At the HSE06-D3(BJ)//r2SCAN+rVV10 level, an inhibitor layer of butyltrihydroxysilane (bound by Si(nBu)(OH)3 → SiC4H11O3* + H*, opening a bond of the surface) on methylated amorphous SiO2 (a model of SiOCH), with 2.8 Si-CH3 and 1.4 OH per nm² (1.45 nm² cell) (remark: r2SCAN+rVV10 missed its lab check on layers' densities and losses; one patch of a glass that a learned potential made; the slab may have a lower form) shows a saturation coverage (until sites run out or further molecules gain over 0.5 eV less than the first) of 2.8 molecules per nm².